r2SCAN meta-GGA predicts that a neutral Mg-on-Li antisite in LiMgAs (F-43m) (48-atom cell) has a mean outward displacement of first-shell atoms from the defect site of -0.021 angstrom and a maximum host-atom displacement of 0.071 angstrom. DFT-LDA gives MgCdZn2O4 (P3m1) a unit-cell parameter a of 3.272 angstrom and a cell length c of 10.73 angstrom.